Nb7Ru in Im-3m by LDA -> formation enthalpy -0.10 eV per atom
tetragonal N2 Nb1 Ta3 Zr2 in P4mm, (001) biaxial strain, ε = -1.6% by PBEsol+SOC -> D(E) averaged from about 0.2 eV below to about 0.2 eV above E$_F$ 0.652 states/eV per atom
tetragonal O8 Ta1 Ti2 Zr1 in P422 by TM -> D(E) averaged from about 0.4 eV below to about 0.4 eV above E$_F$ 0.326 states/eV per atom, spin polarisation near the Fermi level 70.99 %, largest on-site spin moment 0.422 Bohr magnetons
wurtzite GeC, (0001) biaxial strain, ε = -0.75% by LDA -> E$_{strain}$ 2.288 meV per atom, mean in-plane stress (negative in compression) -3.956 GPa